Relaxed structures from a DFT study of Ni(CH2CHCH2)Cp adsorbed on Ni-terminated δ-Ni2Si(100) (axes b < a < c) precovered with 2.9 N(CH3)2 per nm²

They can include metastable forms and reference structures, such as a clean host or a free molecule. Learned potentials proposed many of the starting structures, and made any amorphous part.

A slab (C14H28N3Ni49Si24), relaxed in rev-vdW-DF2 with the first 32 atoms held:
118
Lattice="10.2355 0 0 -0.551 10.2207 0 0 0 30" pbc="T T F"
Ni 0.311 1.679 6
Ni 7.85 4.234 6
Ni 5.154 6.789 6
Ni 2.457 9.344 6
Ni 4.737 0.949 6.646
Ni 2.041 3.504 6.646
Ni 9.58 6.059 6.646
Ni 6.883 8.614 6.646
Si 9.008 0.055 6.872
Si 6.311 2.61 6.872
Si 3.615 5.165 6.872
Si 0.918 7.72 6.872
Si 2.542 1.332 7.232
Si -0.155 3.887 7.232
Si 7.384 6.443 7.232
Si 4.687 8.998 7.232
Ni 8.507 2.226 7.459
Ni 5.81 4.782 7.459
Ni 3.114 7.337 7.459
Ni 0.417 9.892 7.459
Ni 6.777 0.401 8.104
Ni 4.081 2.956 8.104
Ni 1.384 5.511 8.104
Ni 8.923 8.067 8.104
Ni 0.762 2.154 8.508
Ni 8.3 4.709 8.508
Ni 5.604 7.264 8.508
Ni 2.907 9.819 8.508
Ni 9.268 0.329 9.154
Ni 6.571 2.884 9.154
Ni 3.874 5.439 9.154
Ni 1.178 7.994 9.154
Si 2.29 3.776 9.33
Si 9.84 6.329 9.31
Si 5.004 1.209 9.356
Si 7.133 8.907 9.411
Si 8.741 2.446 9.786
Si 6.047 5.019 9.798
Si 3.347 7.57 9.787
Si 0.62 10.142 9.777
Ni 2.785 1.576 9.89
Ni 0.077 4.15 9.94
Ni 7.614 6.695 9.895
Ni 4.907 9.23 9.978
Ni 7.133 0.852 10.518
Ni 4.492 3.381 10.52
Ni 9.309 8.461 10.549
Ni 1.84 5.967 10.588
Ni 0.391 1.788 11.036
Ni 5.228 6.884 11.023
Ni 2.467 9.369 11.022
Ni 7.905 4.196 11.114
Ni 9.557 6.012 11.529
Ni 4.692 0.881 11.597
Ni 2.003 3.51 11.564
Ni 6.923 8.623 11.676
Si 0.871 7.673 12.08
Ni 0.307 9.91 12.125
Si 2.52 1.317 12.194
Ni 8.528 2.044 12.214
Si 6.285 2.582 12.249
Ni 5.763 4.777 12.181
Si 3.526 5.068 12.213
Si 7.387 6.414 12.198
Si 10.007 3.814 12.339
Ni 3.076 7.27 12.282
Si 4.725 8.956 12.391
Ni 6.72 0.442 12.869
Ni 4.061 2.907 12.866
Si 8.37 10.105 12.898
Ni 1.303 5.501 12.986
Ni 9.005 7.909 12.998
N 3.944 8.161 13.889
N 0.164 4.266 14.107
H 2.53 9.716 14.12
H 5.42 6.657 14.191
H 1.639 2.752 14.358
H 8.775 5.615 14.366
N 8.67 9.229 14.523
C 4.637 7.187 14.749
C 3.067 8.983 14.732
H 0.42 9.92 14.684
H 6.632 8.81 14.771
C 0.883 3.285 14.946
C 9.349 4.881 14.944
H 3.91 6.441 15.114
H 2.334 8.333 15.24
H 8.661 4.104 15.327
C -0.395 9.578 15.336
H 0.167 2.556 15.37
C 7.524 8.952 15.392
H 3.662 9.521 15.494
H 5.082 7.694 15.623
H 1.384 3.809 15.777
H 9.814 5.392 15.803
H -0.049 8.704 15.915
H 10.137 0.17 16.046
H 7.699 8.04 15.991
H 7.344 9.801 16.082
H 7.198 4.783 18.287
H 9.387 3.198 18.454
C 8.214 5.13 18.462
C 9.383 4.28 18.555
C 8.625 6.48 18.59
H 7.982 7.356 18.563
C 0.269 5.11 18.782
H 1.301 4.79 18.899
C -0.211 6.47 18.858
H 0.408 7.346 19.042
Ni 9.139 5.299 20.351
H 7.102 3.976 21.505
C 8.149 4.222 21.699
H 8.788 3.37 21.952
C 8.495 5.527 22.145
C 9.886 5.824 22.121
H 7.741 6.303 22.301
H -0.015 6.853 22.267
H 0.378 5.054 22.395

A slab (C6H18N3Ni48Si24), relaxed in rev-vdW-DF2 with the first 32 atoms held:
99
Lattice="10.2355 0 0 -0.551 10.2207 0 0 0 27.5" pbc="T T F"
Ni 0.311 1.679 6
Ni 7.85 4.234 6
Ni 5.154 6.789 6
Ni 2.457 9.344 6
Ni 4.737 0.949 6.646
Ni 2.041 3.504 6.646
Ni 9.58 6.059 6.646
Ni 6.883 8.614 6.646
Si 9.008 0.055 6.872
Si 6.311 2.61 6.872
Si 3.615 5.165 6.872
Si 0.918 7.72 6.872
Si 2.542 1.332 7.232
Si -0.155 3.887 7.232
Si 7.384 6.443 7.232
Si 4.687 8.998 7.232
Ni 8.507 2.226 7.459
Ni 5.81 4.782 7.459
Ni 3.114 7.337 7.459
Ni 0.417 9.892 7.459
Ni 6.777 0.401 8.104
Ni 4.081 2.956 8.104
Ni 1.384 5.511 8.104
Ni 8.923 8.067 8.104
Ni 0.762 2.154 8.508
Ni 8.3 4.709 8.508
Ni 5.604 7.264 8.508
Ni 2.907 9.819 8.508
Ni 9.268 0.329 9.154
Ni 6.571 2.884 9.154
Ni 3.874 5.439 9.154
Ni 1.178 7.994 9.154
Si 4.996 1.209 9.338
Si 2.294 3.784 9.338
Si 9.831 6.33 9.324
Si 7.134 8.876 9.39
Si 8.733 2.481 9.786
Si 6.036 5.043 9.755
Si 3.358 7.575 9.792
Si 0.655 10.136 9.769
Ni 2.773 1.583 9.902
Ni 0.087 4.15 9.918
Ni 7.618 6.687 9.979
Ni 4.926 9.243 9.964
Ni 4.473 3.364 10.496
Ni 9.322 8.506 10.528
Ni 7.198 0.814 10.583
Ni 1.847 5.993 10.569
Ni 0.347 1.735 11.024
Ni 5.208 6.883 11.046
Ni 2.54 9.388 10.997
Ni 7.88 4.309 11.054
Ni 4.737 0.907 11.593
Ni 2.006 3.488 11.569
Ni 9.546 6.063 11.556
Ni 6.848 8.57 11.677
Si 8.983 0.025 12.111
Si 6.251 2.573 12.084
Ni 5.732 4.768 12.085
Si 2.555 1.343 12.224
Ni 8.498 2.238 12.199
Si 0.885 7.651 12.159
Ni 0.445 9.894 12.151
Si -0.185 3.905 12.255
Si 3.51 5.098 12.256
Ni 3.085 7.306 12.318
Si 4.724 9.057 12.392
Si 7.405 6.367 12.494
Ni 8.996 8.144 12.848
Ni 4.062 2.94 12.858
Ni 1.315 5.471 12.91
Ni 6.865 0.501 13.074
N 3.91 8.332 13.88
H 2.352 9.771 14.065
H 5.422 6.888 14.242
N 7.58 6.153 14.251
H 6.482 4.383 14.476
H 8.43 8.101 14.546
C 2.97 9.119 14.692
C 4.725 7.52 14.795
N 6.969 0.787 14.869
H 5.1 1.758 14.995
H 8.189 4.24 14.982
C 7.31 4.922 14.963
H 9.504 6.688 15.041
C 8.456 7.045 14.972
H 8.933 0.049 15.095
H 2.301 8.429 15.235
H 4.061 6.88 15.401
H 3.522 9.732 15.424
H 5.303 8.182 15.468
C 5.976 1.525 15.621
C 8.157 0.569 15.67
H 8.581 1.532 16.026
H 6.393 2.473 16.019
H 7.022 5.143 16.009
H 8.086 7.218 16.003
H 5.632 0.94 16.5
H 7.365 10.192 16.575
